Computed values

At the HSE06 level, monoclinic Ag2MgSnO4 (C2/c) shows a calculated band gap E_g of 2.20 eV.